DFT results

rhombohedral LiPaNSe in R-3m, rhombohedral; r2SCAN shifted to the HSE06 gap; refractive index n (λ → ∞): 4.84; ε_inf: 23.5; refractive index at 589 nm: 2.26; birefringence Δn at long wavelengths: 1.187; refractive-index anisotropy at 589 nm: 0.779; photon energy at which the direct absorption coefficient reaches 1 μm⁻¹: 0.24 eV
trigonal CsPbHoCl6 in P312, trigonal; r2SCAN+rVV10 shifted to the HSE06 gap; refractive index n (λ → ∞): 1.72; ε_inf: 2.95; refractive index at 589 nm: 1.75; birefringence Δn at long wavelengths: 0.036; refractive-index anisotropy at 589 nm: 0.041; V-number: 29
triclinic Li2FeWO6 in P1, triclinic; r2SCAN+U shifted to the HSE06 gap; refractive index n (λ → ∞): 2.71; ε_inf: 7.35; refractive index at 589 nm: 3.30; birefringence Δn at long wavelengths: 0.528; refractive-index anisotropy at 589 nm: 1.291; photon energy at which the direct absorption coefficient reaches 1 μm⁻¹: 1.47 eV
monoclinic Ca2ZrSnN4 in P2/m, monoclinic; r2SCAN shifted to the HSE06 gap; refractive index n (λ → ∞): 2.63; ε_inf: 6.92; refractive index at 589 nm: 2.87; birefringence Δn at long wavelengths: 0.215; refractive-index anisotropy at 589 nm: 0.337; photon energy at which the direct absorption coefficient reaches 1 μm⁻¹: 2.32 eV
triclinic MnMoF6 in P-1, triclinic; r2SCAN+U shifted to the HSE06 gap; refractive index n (λ → ∞): 1.61; ε_inf: 2.58; refractive index at 589 nm: 1.67; birefringence Δn at long wavelengths: 0.090; refractive-index anisotropy at 589 nm: 0.203; photon energy at which the direct absorption coefficient reaches 1 μm⁻¹: 2.36 eV
orthorhombic CsKSe in Pnma, orthorhombic; r2SCAN+rVV10 shifted to the HSE06 gap; refractive index n (λ → ∞): 1.94; ε_inf: 3.77; refractive index at 589 nm: 2.04; birefringence Δn at long wavelengths: 0.013; refractive-index anisotropy at 589 nm: 0.020; V-number: 13
beta-HgB4O7; r2SCAN shifted to the HSE06 gap; refractive index n (λ → ∞): 1.91; ε_inf: 3.66; refractive index at 589 nm: 1.96; birefringence Δn at long wavelengths: 0.017; refractive-index anisotropy at 589 nm: 0.022; V-number: 26
triclinic Y12Ge5S28 in P1, triclinic; r2SCAN shifted to the HSE06 gap; refractive index n (λ → ∞): 2.58; ε_inf: 6.68; refractive index at 589 nm: 2.81; birefringence Δn at long wavelengths: 0.030; refractive-index anisotropy at 589 nm: 0.047; photon energy at which the direct absorption coefficient reaches 1 μm⁻¹: 2.13 eV
orthorhombic NaGaOSe in Pmc21, orthorhombic; r2SCAN shifted to the HSE06 gap; refractive index n (λ → ∞): 1.99; ε_inf: 3.96; refractive index at 589 nm: 2.07; birefringence Δn at long wavelengths: 0.260; refractive-index anisotropy at 589 nm: 0.319; V-number: 17
rhombohedral Ra2CuO2Cl in R-3m, rhombohedral; r2SCAN+rVV10 shifted to the HSE06 gap; refractive index n (λ → ∞): 1.84; ε_inf: 3.37; refractive index at 589 nm: 1.88; birefringence Δn at long wavelengths: 0.057; refractive-index anisotropy at 589 nm: 0.072; V-number: 23
triclinic MgCd3(SeO3)4 in P-1, triclinic; r2SCAN shifted to the HSE06 gap; refractive index n (λ → ∞): 1.84; ε_inf: 3.39; refractive index at 589 nm: 1.87; birefringence Δn at long wavelengths: 0.061; refractive-index anisotropy at 589 nm: 0.065; V-number: 37
monoclinic Ba2HgB2S6 in C2/m, monoclinic; r2SCAN shifted to the HSE06 gap; refractive index n (λ → ∞): 2.36; ε_inf: 5.56; refractive index at 589 nm: 2.62; birefringence Δn at long wavelengths: 0.324; refractive-index anisotropy at 589 nm: 0.583; photon energy at which the direct absorption coefficient reaches 1 μm⁻¹: 1.88 eV
orthorhombic Rb4AtBr3 in Cmmm, orthorhombic; r2SCAN shifted to the HSE06 gap + SOC; refractive index n (λ → ∞): 1.66; ε_inf: 2.76; refractive index at 589 nm: 1.70; birefringence Δn at long wavelengths: 0.002; refractive-index anisotropy at 589 nm: 0.003; V-number: 26
monoclinic Ca2AlMoO6 in P21/c, monoclinic; r2SCAN+U shifted to the HSE06 gap; refractive index n (λ → ∞): 2.24; ε_inf: 5.03; refractive index at 589 nm: 2.02; birefringence Δn at long wavelengths: 0.039; refractive-index anisotropy at 589 nm: 0.107; photon energy at which the direct absorption coefficient reaches 1 μm⁻¹: 1.74 eV
hexagonal Tl3OCl in P63/mmc, hexagonal; r2SCAN+rVV10 shifted to the HSE06 gap; refractive index n (λ → ∞): 2.62; ε_inf: 6.85; refractive index at 589 nm: 3.09; birefringence Δn at long wavelengths: 0.205; refractive-index anisotropy at 589 nm: 0.459; photon energy at which the direct absorption coefficient reaches 1 μm⁻¹: 2.00 eV
triclinic C9H10ClNO5S in P-1, triclinic; r2SCAN+rVV10 shifted to the HSE06 gap; refractive index n (λ → ∞): 1.77; ε_inf: 3.12; refractive index at 589 nm: 1.82; birefringence Δn at long wavelengths: 0.375; refractive-index anisotropy at 589 nm: 0.427; V-number: 18
triclinic BaZnSi3O8 in P-1, triclinic; r2SCAN shifted to the HSE06 gap; refractive index n (λ → ∞): 1.59; ε_inf: 2.53; refractive index at 589 nm: 1.60; birefringence Δn at long wavelengths: 0.018; refractive-index anisotropy at 589 nm: 0.019; V-number: 70
monoclinic Ca2ScPuO6 in P21/c, monoclinic; r2SCAN shifted to the HSE06 gap; refractive index n (λ → ∞): 2.02; ε_inf: 4.09; refractive index at 589 nm: 2.07; birefringence Δn at long wavelengths: 0.029; refractive-index anisotropy at 589 nm: 0.032; V-number: 28
triclinic C2H6N8O4 in P-1, triclinic; r2SCAN+rVV10 shifted to the HSE06 gap; refractive index n (λ → ∞): 1.71; ε_inf: 2.94; refractive index at 589 nm: 1.76; birefringence Δn at long wavelengths: 0.440; refractive-index anisotropy at 589 nm: 0.495; V-number: 23
cubic LiVCoGa in F-43m, cubic; r2SCAN shifted to the HSE06 gap; refractive index n (λ → ∞): 5.20; ε_inf: 27.1; refractive index at 589 nm: 5.48; photon energy at which the direct absorption coefficient reaches 1 μm⁻¹: 1.37 eV; computed absorption onset energy minus bandgap: 0.02 eV; photon energy at which the direct absorption coefficient reaches 10 μm⁻¹: 1.60 eV
monoclinic Tl2Sn2S5 in C2/c, monoclinic; r2SCAN+rVV10 shifted to the HSE06 gap; refractive index n (λ → ∞): 2.69; ε_inf: 7.25; refractive index at 589 nm: 2.97; birefringence Δn at long wavelengths: 0.188; refractive-index anisotropy at 589 nm: 0.299; photon energy at which the direct absorption coefficient reaches 1 μm⁻¹: 2.45 eV
trigonal Cs2LuScS4 in P-3m1, trigonal; r2SCAN+rVV10 shifted to the HSE06 gap; refractive index n (λ → ∞): 2.23; ε_inf: 4.98; refractive index at 589 nm: 2.34; birefringence Δn at long wavelengths: 0.062; refractive-index anisotropy at 589 nm: 0.081; V-number: 15
Cs8Ga5H15 in Fd-3; r2SCAN shifted to the HSE06 gap; refractive index n (λ → ∞): 1.90; ε_inf: 3.61; refractive index at 589 nm: 1.99; V-number: 13; photon energy at which the direct absorption coefficient reaches 1 μm⁻¹: 3.47 eV; computed absorption onset energy minus bandgap: 0.05 eV
Li8PoO6 in R-3; r2SCAN shifted to the HSE06 gap + SOC; refractive index n (λ → ∞): 1.93; ε_inf: 3.74; refractive index at 589 nm: 2.02; birefringence Δn at long wavelengths: 0.054; refractive-index anisotropy at 589 nm: 0.051; V-number: 14
monoclinic Na3CeNp2Se6 in C2/m, monoclinic; r2SCAN+rVV10 shifted to the HSE06 gap; refractive index n (λ → ∞): 2.42; ε_inf: 5.86; refractive index at 589 nm: 2.85; birefringence Δn at long wavelengths: 0.325; refractive-index anisotropy at 589 nm: 0.876; photon energy at which the direct absorption coefficient reaches 1 μm⁻¹: 2.11 eV
rhombohedral TeO3 in R-3c, rhombohedral; r2SCAN shifted to the HSE06 gap; refractive index n (λ → ∞): 2.07; ε_inf: 4.28; refractive index at 589 nm: 2.14; birefringence Δn at long wavelengths: 0.023; refractive-index anisotropy at 589 nm: 0.039; V-number: 19
triclinic Bi6Ti3WO18 in P1, triclinic; r2SCAN shifted to the HSE06 gap; refractive index n (λ → ∞): 2.38; ε_inf: 5.68; refractive index at 589 nm: 2.47; birefringence Δn at long wavelengths: 0.056; refractive-index anisotropy at 589 nm: 0.067; V-number: 21
Co2Fe3Ti(PO4)6 in R3; r2SCAN+U shifted to the HSE06 gap; refractive index n (λ → ∞): 2.02; ε_inf: 4.08; refractive index at 589 nm: 1.56; birefringence Δn at long wavelengths: 0.125; refractive-index anisotropy at 589 nm: 0.085; photon energy at which the direct absorption coefficient reaches 1 μm⁻¹: 1.45 eV
orthorhombic Fr3PaS4 in Cmmm, orthorhombic; r2SCAN+rVV10 shifted to the HSE06 gap; refractive index n (λ → ∞): 2.10; ε_inf: 4.42; refractive index at 589 nm: 2.22; birefringence Δn at long wavelengths: 0.152; refractive-index anisotropy at 589 nm: 0.192; photon energy at which the direct absorption coefficient reaches 1 μm⁻¹: 3.01 eV
monoclinic Sc2O2IBr in C2/m, monoclinic; r2SCAN+rVV10 shifted to the HSE06 gap; refractive index n (λ → ∞): 2.08; ε_inf: 4.33; refractive index at 589 nm: 2.14; birefringence Δn at long wavelengths: 0.089; refractive-index anisotropy at 589 nm: 0.100; V-number: 24
squaric acid (C4H2O4); r2SCAN+rVV10 shifted to the HSE06 gap; refractive index n (λ → ∞): 1.86; ε_inf: 3.45; refractive index at 589 nm: 1.92; birefringence Δn at long wavelengths: 0.573; refractive-index anisotropy at 589 nm: 0.642; V-number: 20
monoclinic Ca2SiO4 in P21/m, monoclinic; r2SCAN shifted to the HSE06 gap; refractive index n (λ → ∞): 1.70; ε_inf: 2.89; refractive index at 589 nm: 1.72; birefringence Δn at long wavelengths: 0.037; refractive-index anisotropy at 589 nm: 0.038; V-number: 59 [expt.: Ca2SiO4 (β (larnite), P21/c): refractive index = 1.715 (at 589 nm); Ca2SiO4 (β, P21/c): size of the birefringence = 0.016]